DFT results

Crystal & Space group & System & Method & Remark & Result \\
\hline
manganese molybdate (MnMoO$_{4}$) & P2/c & neutral Li in an interstitial position, 24 atoms/cell & PBE & not the ground state & net μ$_{spin}$ per cell 10.97 Bohr magnetons; maximum local spin moment 2.717 Bohr magnetons \\
Fe2P-type barium chloride & - & - & PBE & - & calculated lowest direct band-gap energy E$_{dir}$ 4.545 eV \\